DFT results

compound  symmetry  functional  energy of formation [eV/atom]  observed
Sn4Rh4Ca3  I-43m, no. 217  r²SCAN  -0.7  -
GeSb4Se4  P-3m1, no. 164  r2SCAN+rVV10  -0.2  -
AgPdY  Pnma, no. 62  r2SCAN+rVV10  -0.6  -
HgTlO  C2/m, no. 12  HSE  -0.4  -
ordered Hg0.5Cd0.5Te0.5Se0.5  I2_12_12_1, no. 24  r2SCAN+rVV10  -0.4  -
Mn2CaP2  P-3m1, no. 164  r²SCAN  -1.0  -
cubic potassium chlorate(VII)  -  r²SCAN  -0.7  KClO4 (Pnma): formation enthalpy = -102.8 kcal/mol (298 K)
Zn2GeSe4  I-4, no. 82  r2SCAN+rVV10  -0.6  -
Cu4TiSi3  P4/mmm, no. 123  r²SCAN  -0.1  -
BaSrO2  R-3m  r²SCAN  -2.8  -
Ni3Se4O10Cl2  C2/m, no. 12  r2SCAN+U  -1.0  -
AgPr2Si3  P6/mmm, no. 191  r²SCAN  -0.7  -